Simulation summary

Within PBE0-D3(BJ), gaseous Mg(OiPr)2 is found to have a μ of 0.00 D, an energy of the highest occupied molecular orbital of -7.07 eV, a calculated H-L gap of 6.02 eV, a ZPE of 512.7 kJ mol⁻¹, a S°(298 K) of 476 J/(mol K) and a harmonic frequency of the mode with the highest IR intensity of 1274 cm⁻¹.

gaseous Zr(SH)3 (name: tris(sulfanyl)zirconium) was studied in ωB97M-V//ωB97X-D3(BJ), where its cation energy change on optimisation from the neutral molecule's geometry equals -0.36 eV and its anion energy at the rearranged equilibrium geometry minus that at the neutral geometry equals -2.08 eV.

a single H dopant replacing a host atom 4.4 Å under the Ir(111) surface (H sits at the side of the vacancy, whose formation is included) was studied in r²SCAN+rVV10 on rescaled rev-vdW-DF2 geometries (remark: the same calculation in rev-vdW-DF2 missed its lab check on pure metals), where its substitution energy (H taken from gaseous ½ H2, Ir returned to solid Ir) equals 2.07 eV.

Within r²SCAN-D4/SMD//B3LYP-D4 with 12 explicit outer waters, the aqueous equilibrium [Cu(NH3)(H2O)2]⁺ + NH3 ⇌ [Cu(NH3)2]⁺ + 2 H2O (remark: the same calculation in ωB97M-V/SMD missed its lab check; the method's mean absolute error on like measurements is 1.9 log units) is found to have a binding constant expressed as log10 K at 25 °C of 6.0.

the reaction Rh(cod)(Cp)* → Rh(cyclo[CCH2CH2CHCHCH2CH2CH])(Cp)* + H* on Rh(211) (cod: 1,5-cyclooctadiene) was studied in RPBE//rev-vdW-DF2 (remark: this method puts whole depositions too far uphill), where its surface reaction energy ΔE, each adsorbate in its own cell equals -1.81 eV.

the splitting of a free TiF₂Cl molecule into neutral TiFCl and F fragments was studied in PBE0-D3(BJ)//ωB97X-D3(BJ) (remark: not checked against measurements), where its 0 K bond dissociation energy equals 6.12 eV.

An O atom (neighbours Zn at 1.95 Å (which has 4 O), In at 2.14 Å (5 O), In at 2.17 Å (5 O), In at 2.33 Å (6 O); 2.84 Å from the defect) at an O vacancy (charge +1; the missing O was bonded to 3 In and 1 Zn; nearest metals In at 2.1 Å, In at 2.3 Å, Zn at 2.6 Å, In at 2.7 Å and Zn at 2.9 Å) in a-In–Ga–Zn–O with cation ratio In:Ga:Zn = 3:1:1 was studied in r²SCAN (remark: a learned potential made the glass; it may ionize in a larger cell; this form is never the stable one in HSE06), where its atomic s spin population ρs in the PAW sphere equals 0.011 electrons and its p-orbital spin population in the atom's PAW sphere equals 0.038 electrons.

Within r²SCAN+rVV10, the reaction [C2H3O2]* + Mo(NMe2)4 → NMe2* + [C2H3O2]Mo(NMe2)3 (Mo(NMe2)4 = tetrakis(dimethylamido)molybdenum) at a full inhibitor layer of acetic acid (bound by AcOH + OH* → C2H3O2* + H2O; 3.4 per nm²) on amorphous SiO₂ surface bearing 4.1 OH groups per nm² (1.45 nm² cell) (remark: not checked against measurements; one patch of a glass that a learned potential made; the slab has a lower form) is found to have a reaction energy with the products still adsorbed, referenced to the separated reactants of -0.87 eV and an energy of the separated products relative to the separated reactants of 0.03 eV.

Within ωB97M-V//ωB97X-D3(BJ), gaseous In(CH2Ph)Cl (name: (benzyl)chloroindium) (remark: not checked against measurements) is found to have an adiabatic electron affinity EA_ad of 2.42 eV.

Within rev-vdW-DF2, an ordered monolayer of the phosphonic acid C4H11O3P (R-PO(OH)2 → RPO3H* + H*, R = butyl, H* on a surface anion) on bare wurtzite ZnO(10-10) (remark: not checked against measurements; a small difference, which magnifies errors; at one density or more, a proton has passed between the heads, so the equation gives their average form) is found to have an energy change per molecule added on taking the packing density from 2.98 to 3.98 per nm² (negative if energy is released) of -2.0 eV.

an extra Zn atom in phosphosilicate glass with one P to eight Si (charge +1, Fermi level at mid-gap, mean over cells' lowest sites) was studied in r²SCAN+rVV10 on r²SCAN geometries (remark: not checked against measurements; the glass is a bond-switching model), where its E_sol (ref. bulk Zn) equals 1.51 eV and its solution energy with a gas-phase Zn atom as reference equals -0.17 eV.

Within GGA-PBEsol, SrTiO₃ [No. 221] (cubic perovskite structure, in shear on (001) along [110], other stresses relaxed) (remark: the same calculation in r2SCAN missed its lab check; in r2SCAN the structure is unstable, or nearly so, even before it's strained; earlier instabilities weren't tested) is found to have an ideal shear strength (first maximum of the true stress) of 31.7 GPa.

The reaction Si-Si + NH3 → Si-NH2 + H-Si of one molecule with one Si-Si bond in amorphous hydrogenated silicon with 10 at.% hydrogen content (simulated as H₁₂Si₁₀₈) (at one 2.48 Å bond picked for a low transition state, with the attacked Si bonded to 1 H and 3 Si, and the leaving Si to 4 Si at angles of 101°, 118° and 126° to the bond) was studied in transition-state theory on r²SCAN+rVV10 (remark: not checked against measurements; a learned potential made the glass; other bonds change too; may be several orders of magnitude too high; the highest of 2 saddles; includes the molecule's move from another atom, where it may react more easily; rough, as the saddle's unstable mode wasn't resolved; no tunnelling or back reaction), where its log10 of the rate constant in s⁻¹ from the pre-reaction complex at 25 °C equals -12.2.

Within r²SCAN+rVV10, one Kr atom in glassy AlN (at one cell's lowest site, centred 1.98 Å from the nearest atom of the undisturbed glass, closest contact Kr to N 2.63 Å, at rest) (remark: a learned potential made the glass; bonds of the glass change) is found to have an atoms-in-molecules (AIM) charge on krypton of -0.14 e, a maximum displacement d_max of any glass atom of 0.76 Å and an E_strain (glass) of 0.56 eV.

Within harmonic transition-state theory on r²SCAN+rVV10//rev-vdW-DF2, the reaction Mo((CH3)3CN)2(N(CH3)2)2* + H* → Mo((CH3)3CN)2(N(CH3)2)* + HN(CH3)2* on Si-terminated tetragonal MoSi2(112) (remark: the same calculation in rev-vdW-DF2 missed its lab check on barriers; the barrier may be far too high, as the path may not begin at the reactant's lowest pose) is found to have a log10 of the forward rate constant in s⁻¹ at 200 °C, per site at unit coverages of -4.0, a log10 of the forward rate constant in s⁻¹ at 300 °C, per site at unit coverages of -0.9, a log10 of the forward rate constant in s⁻¹ at 400 °C, per site at unit coverages of 1.3 and a log10 kb (s⁻¹ per site, unit coverages) at 300 °C of -10.7.

two Os₂Al₃-type Ru₂Al₃(110) electrodes joined by 8 O atoms per nm² (listed from the bottom up, close-packed rows parallel) was studied in r²SCAN + Landauer transport (remark: this method missed its lab check on sharp joins of pure metals; an idealized interface; it has moments that may be an artifact; a lower structure may exist), where its Sharvin-corrected specific resistance equals 6.73 fΩ m², its average reflection probability R equals 77.6 % and its Landauer conductance per unit cross-sectional area equals 0.1153 ×10¹⁵ S/m².

Within RPBE//r²SCAN+rVV10, the reaction MgH2* → Mg vacancy + MgH2(g) at a top Mg atom (originally bonded to 5 F) on MgF₂ (110) surface (1.58 nm² cell) (remark: not checked against measurements) is found to have a ΔE_des of the etch product of 3.21 eV.

Within harmonic transition-state theory on optB88-vdW//rev-vdW-DF2, the reaction SiN(C(CH3)(NCH(CH3)2))(CH(CH3)2)* → iPr-amd* + Si* on Ni-terminated δ-Ni2Si(100) (axes b < a < c) (iPr-amd: N,N'-diisopropylacetamidinate) (remark: the same calculation in rev-vdW-DF2 missed its lab check on barriers; the surface itself rearranges) is found to have a log10(kf/s⁻¹) at 200 °C of 2.5, a log10(kf/s⁻¹) at 300 °C of 4.2, a log10(kf/s⁻¹) at 400 °C of 5.5 and a log10 kb (s⁻¹ per site, unit coverages) at 300 °C of 5.7.

The H-C pair (Hᵢ–C_{O}) in monoclinic ZrO₂ (charge +3, at a 3-fold site of O, C1 symmetry, local vibrational mode: the 4th highest of 5, mainly a stretch of O-C) was studied in r²SCAN, where its fraction of the mode's kinetic energy localized on the defect's C atom equals 0.60, its modal KE fraction (O neighbour, 1.44 Å from defect C) equals 0.34 and its modal KE fraction (O neighbour, 1.46 Å from defect C) equals 0.02.

The reaction CH3O3S* + H2 → MeSO3H + H* at a full inhibitor layer of methanesulfonic acid (bound by MeSO3H → CH3SO3* + ½ H2; 6.1 per nm²) on bare W(110) (1.48 nm² cell, gas at 10 Pa) was studied in transition-state theory on r²SCAN+rVV10 (remark: this method missed its lab check on layers' densities and losses; a higher saddle may lie on the way), where its kB T² d ln k/dT for the reaction from the adsorbed state at 250 °C equals 1.09 eV, its base-10 logarithm of the Arrhenius A factor for reaction from the adsorbed precursor state in s⁻¹ at 250 °C equals 11.1, its log10 of the first-order rate constant for reaction of the adsorbed species, in s⁻¹, at 250 °C equals 0.6, its log kb (base 10, backward reaction, s⁻¹) at 250 °C equals 9.5 and its log10 of the reaction probability per surface collision at 250 °C equals -12.3.

Within HSE06 on r²SCAN geometries, a Zn atom (bonded to 5 O at 1.95 to 2.13 Å) in a-InGaZnO₄ cooled at a rate of 270 × 10¹² K/s (defect-free, quenched sample 6) (remark: such values missed their lab check; a learned potential made the glass) is found to have a nuclear quadrupole coupling constant C_Q of ⁶⁷Zn of 26.8 MHz.

Within LAK ΔSCF on r²SCAN geometries, an O atom (neighbours Ga at 1.82 Å (which has 4 O), Ga at 1.83 Å (4 O), Zn at 2.17 Å (5 O); 2.45 Å from the defect) at interstitial H (charge -1; as H on metal; nearest metals Ga at 1.6 Å, Zn at 1.9 Å, Zn at 2.6 Å, Ga at 2.7 Å and Ga at 3.1 Å) in a-In–Ga–Zn–O with cation ratio In:Ga:Zn = 1:3:6 (remark: not checked against measurements; a learned potential made the glass; usually not the lowest form at this charge; without the cell's charged background, about 0.2 eV higher per unit of positive charge) is found to have a core-electron binding energy shift ΔCEBE of O 1s from the O mean in the defect-free film of -0.33 eV.

Within HSE, polar orthorhombic (Pca21) ZrO2 with Ce on 3.12% of the cation sites (stress-free, one quasi-random Zr31CeO64 cell, single domain, axis 1 the long one and 3 along the polarization as counted from fluorite) (remark: not checked against measurements) is found to have a stiffness matrix element C44 of 88 GPa, a stiffness matrix element C55 of 80 GPa and a stiffness matrix element C66 of 119 GPa.

An In atom (with a share of the trapped electrons; neighbours O at 2.16, 2.20, 2.27 and 2.33 Å; nearest metal In at 2.85 Å; 4.42 Å from the defect) at interstitial H (charge -1; as a hydroxyl; nearest metals In at 2.2 Å, In at 2.4 Å, In at 2.5 Å, In at 3.0 Å and In at 3.4 Å) in amorphous In2O3 was studied in HSE06 on r²SCAN geometries (remark: such values missed their lab check, which had only other elements; a learned potential made the glass; it may ionize in a larger cell; metals trap two of the electrons, and in HSE06 such forms are almost never as stable as charge +1), where its ¹¹⁵In nuclear quadrupole coupling constant (C_Q) equals -218 MHz and its quadrupolar asymmetry parameter ηQ equals 0.32.